First-principles data

formula, system, theory, mean bond distance from Te in the top atomic layer to neighbouring host atoms [Å], mean length of the Te atom's bonds to the host (in the second atomic layer (a fourfold site next to two anions)) [Å], mean length of the Te atom's bonds to the host (in the second atomic layer (a threefold site next to one anion)) [Å], "d̄_Te-host, fourth atomic layer [Å]", mean bond length ⟨d(Te–host)⟩ for Te at a site in the 6th atomic layer [Å], mean length of the Te atom's bonds to the host (in the eighth atomic layer) [Å]
"GaAs (001) (clean, c(4x4) beta reconstruction)", "neutral Te atom on As's site, 1.28 nm² simulation cell", r2SCAN+rVV10, 2.72, 2.79, 2.75, 2.72, 2.67, 2.69